Simulation summary

## amorphous Al2O3 with 7.2 OH per nm², reaction O-H* + SiHCl3 → O-SiHCl2* + HCl, 1.11 nm² cell, gas at 10 Pa
transition-state theory on optB88-vdW//r2SCAN+rVV10 results
remark: r2SCAN+rVV10 missed its lab check on sticking probabilities; a lower path may exist; an adduct forms first, over the path's highest saddle; one patch of a glass that a learned potential made; other bonds change too; the slab has a lower form
log10 of the reaction probability per impingement at T = 250 °C: -0.9

## clean TiN(100), reaction Ru(EtCp)(NC4H4) → C11H12NRu* + H* (by C-H scission, on the surface's metal atoms; Ru(EtCp)(NC4H4) = (ethylcyclopentadienyl)(pyrrolyl)ruthenium) at a full inhibitor layer of acetic acid (bound by AcOH → C2H3O2* + ½ H2; 5.6 per nm²), less one molecule per cell,, 1.78 nm² supercell, gas pressure 10 Pa
transition-state theory on rev-vdW-DF2//r2SCAN+rVV10 results
remark: not checked against measurements; from a constrained structure, not a true saddle; with estimated vibrations
log10 of the reaction probability per impingement at T = 250 °C: -10.8

## clean Cu(100) surface, reaction Ru(EtCp)2 → C14H17Ru* + H* (by C-H scission; Ru(EtCp)2 = bis(ethylcyclopentadienyl)ruthenium) at a full inhibitor layer of butanethiol (bound by BuSH → C4H9S* + ½ H2; 5.9 per nm²), 1.01 nm² supercell, gas pressure 10 Pa
transition-state theory on r2SCAN+rVV10 results
remark: not checked against measurements; a surface atom is drawn up, over an unknown barrier; from a constrained structure, not a true saddle; its electronic state is in doubt; with estimated vibrations
log10 of the reaction probability per impingement at T = 250 °C: -43.0

## amorphous HfO2 with 6.7 OH per nm², reaction O-H* + MoCl5 → O-MoCl4* + HCl at a full inhibitor layer of acetylacetone (enol) (bound by Hacac + OH* → C5H7O2* + H2O; 3.3 per nm²), 1.19 nm² cell, gas at 10 Pa
transition-state theory on r2SCAN+rVV10 results
remark: not checked against measurements; from a constrained structure, not a true saddle; one patch of a glass that a learned potential made; with estimated vibrations
log10 of the reaction probability per impingement at T = 400 °C: -6.5

## bare Mo(110), reaction MoCl5 → MoCl4* + Cl* at a full inhibitor layer of (dimethylamino)dimethyl(3,3,3-trifluoropropyl)silane (bound by SiMe2(C2H4CF3)(NMe2) → SiC7H15NF3* + ½ H2; 2.0 per nm²), less one molecule per cell,, 1.54 nm² cell, gas at 10 Pa
transition-state theory on optB88-vdW//r2SCAN+rVV10 results
remark: not checked against measurements; an upper limit; with estimated vibrations
log10 of the reaction probability per impingement at T = 400 °C: 0.0

## amorphous MoO3 with 4.1 OH per nm² (a model of molybdenum's native oxide), carrying the product of Ru(chd)(CO)3 → Ru(chd)(CO)2* + CO, reaction Ru(chd)(CO)2* + H2 → Ru(chd)(CO)2(H2) (which leaves the surface), 1.46 nm² supercell, gas pressure 10 Pa
transition-state theory on r2SCAN+rVV10 results
remark: not checked against measurements; a spin crossing wasn't calculated; no saddle was found; one patch of a glass that a learned potential made; the barrier from the intact adsorbed state is unknown; the precursor's own reaction is doubtful
log10 of the reaction probability per impingement at T = 250 °C: -8.2

## OH-terminated amorphous SiO2 (4.1 OH nm⁻²), reaction [C8H17O3P]H* + MoCl5 → [C8H17O3P]MoCl4* + HCl at a full inhibitor layer of octylphosphonic acid (bound by OctPO3H2 + OH* → PC8H18O3* + H2O; 4.1 per nm²), 1.45 nm² supercell, gas pressure 10 Pa
transition-state theory on rev-vdW-DF2//r2SCAN+rVV10 results
remark: not checked against measurements; a higher saddle may lie on the way; no saddle was found; one patch of a glass that a learned potential made; the products lie above the transition state; the slab has a lower form; with estimated vibrations
log10 of the reaction probability per impingement at T = 400 °C: -13.2

## clean Ru(0001) surface, reaction [C4H9S]* + AlEt3 → Et* + [C4H9S]AlEt2 (AlEt3 = triethylaluminium) at a full inhibitor layer of butanethiol (bound by BuSH → C4H9S* + ½ H2; 5.7 per nm²), less one molecule per cell,, 1.57 nm² supercell, gas pressure 10 Pa
transition-state theory on optB88-vdW//r2SCAN+rVV10 results
remark: not checked against measurements; no saddle was found; the products lie above the transition state; with estimated vibrations
log10 of the reaction probability per impingement at T = 250 °C: -12.5

## clean W(110) surface, reaction [C4H10O3P]H* + MoF6 → [C4H10O3P]MoF5* + HF at a full inhibitor layer of butylphosphonic acid (bound by BuPO3H2 → PC4H10O3* + ½ H2; 5.4 per nm²), 1.48 nm² supercell, gas pressure 10 Pa
transition-state theory on rev-vdW-DF2//r2SCAN+rVV10 results
remark: not checked against measurements; an unconfirmed saddle; each molecule is taken to wait as the bound ion; its electronic state is in doubt; with estimated vibrations
log10 of the reaction probability per impingement at T = 400 °C: -0.7